Computed values

[HSE06] diamond cubic Si [Fd-3m], Mn on Si's site, charge -1, spin 2, about Cs symmetry, nucleus: Si with 4 Si at 2.32 to 2.36 Å, 3.92 Å from the atom with the most spin, mean of 2 alike (remark: may be spin-contaminated): spin-up minus spin-down electron count in the atom's Voronoi cell = 0.015 electrons, Ns↑ − Ns↓ in the atom's PAW sphere = 0.002 electrons, p contribution to the site's PAW-sphere spin magnetisation = 0.004 electrons, integrated d spin density inside the atomic PAW sphere = 0.001 electrons
[r2SCAN on HSE06 geometries] 4H-SiC, titanium at an interstitial site, 4H polytype, charge +2, spin 1, about C3v symmetry, nucleus: C with 4 Si at 1.78 to 1.90 Å, 3.99 Å from the atom with the most spin, mean of 3 alike: spin-up minus spin-down electron count in the atom's Voronoi cell = 0.009 electrons